- orthorhombic Al₂CuTi (Imm2, orthorhombic), cell parameters taken from CoCuAl₂: HSE06 hybrid DFT computed bandgap 0.0 eV
- trigonal CsF₆ScZn (P312, trigonal): DSH computed bandgap 12.2 eV
- tetragonal PdSr₂ (I4/mcm, tetragonal): DFT (PBEsol) DOS within ~0.2 eV of EF 0.503 states/eV per atom, Hill shear modulus 14.52 GPa, Young's modulus (Voigt–Reuss–Hill average) 37.56 GPa, c11 62.31 GPa, c12 20.20 GPa, c13 17.72 GPa
- hexagonal GePdTi (P-62m, hexagonal), +3.6% biaxial strain parallel to (0001): HSE06 hybrid DFT computed bandgap 0.0 eV
- orthorhombic tantalum monophosphide (TaP) (Pnma, orthorhombic): HSE06 hybrid DFT DOS within ~0.2 eV of EF 0.257 states/eV per atom
- trigonal Pb₃S₂Se₄Sn₃ (P-3m1, trigonal), uniaxially strained by +0.75% along [1-100]: DFT (PBEsol) volume 26 Å³/atom
- cubic HgY (Pm-3m, cubic): DFT-LDA c44 39.39 GPa, Hill-averaged Poisson ratio 0.354, polycrystalline longitudinal elastic wave velocity vl 3.394 km/s, polycrystalline transverse sound velocity 1.615 km/s, elastic Debye temperature θD 188.0 K
- tetragonal AgGeInO₄ (I-4, tetragonal): r2SCAN meta-GGA effective mass of electrons 0.30 m_e
- orthorhombic Au₂S₄SiZn (Pmn2₁, orthorhombic): r2SCAN meta-GGA lattice constant a 7.430 Å, b-axis length 7.094 Å, lattice parameter c 6.423 Å, D_calc 6.040 g/cm^3, mean nearest-neighbor separation 2.218 Å
- InP (P42/mnm): r2SCAN meta-GGA Hill shear modulus 23.72 GPa, Young's modulus (Voigt–Reuss–Hill average) 63.21 GPa, c11 80.01 GPa, c12 55.18 GPa, c13 44.00 GPa; vs experiment: InP (F-43m): Young's modulus = 86 GPa; InP (zincblende, F-43m): shear modulus = 36.5 GPa (isotropic polycrystal average)
- cubic InMg₇ (Fm-3m, cubic): rSCAN volume 23 Å³/atom
- tetragonal Al₃Co₄Ti (I4/mmm, tetragonal): DFT (PBEsol) (remark: without LO-TO splitting) highest phonon wavenumber at q = 0 (without LO–TO splitting) 387 cm-1
- Hf2TiN2 (R-3m), +3.38% shear strain between [0001] and [1-100]: DFT (PBEsol) softest optical mode frequency at q = 0 (negative if unstable) 70.76 cm-1
- aluminium antimonide (AlSb): r2SCAN meta-GGA formation energy -0.3 eV per atom; vs experiment: formation enthalpy = -0.26 eV/atom (cubic, 298 K)
- cubic F₃RbTa (Pm-3m, cubic), -0.75% biaxial strain parallel to (001): rMGGAC DOS within ~0.2 eV of EF 1.098 states/eV per atom
- La4InAgS8 (F-43m): r2SCAN meta-GGA mh* (harmonic average over directions) 1.745 m_e, highest Γ-point phonon frequency of the simulation cell 312.3 cm-1, La₅AgS₈–In₅AgS₈ mixing energy (F-43m endmembers as reference) 21.06 meV atom⁻¹
- FrTl2NbS4 (I-42m): DFT (PBEsol) static εr 15
- tetragonal BaCoNiSb₂ (I-4m2, tetragonal): SevenNet-0 (machine-learned potential) (remark: without LO-TO splitting) highest phonon wavenumber at q = 0 (without LO–TO splitting) 176 cm-1
- tetragonal Cd₂CuGaS₄ (I-4, tetragonal): PET-OMAD-S (machine-learned potential) softest optical mode frequency at q = 0 (negative if unstable) 61.01 cm-1
- monoclinic Ca₄Cl₃I₅ (Cm, monoclinic): r2SCAN+D3(BJ) (remark: doubtful) effective mass of electrons 1.03 m_e
- tetragonal Ni₂VZn (P4/mmm, tetragonal), cell parameters taken from VRu₂Zn: PBEsol+SOC total magnetic moment per atom 0.4 Bohr magnetons per atom
- tetragonal lead titanium oxide, +3% biaxial strain parallel to (100): DFT-LDA strain energy per atom 13.82 meV atom⁻¹, average of the two in-plane principal stresses (tension taken as positive) 5.596 GPa
- monoclinic Cd₃HgSSe₂Te (Cm, monoclinic): HSE06 hybrid DFT computed minimum direct energy gap 0.840 eV
- Tl2HSBr (P4mm): r2SCAN meta-GGA D_calc 6.540 g/cm^3, mean nearest-neighbor separation 2.473 Å, lattice constant a 5.795 Å, lattice parameter c 3.946 Å, ⟨dNN⟩ (Br site, 18-fold coordination) 3.845 Å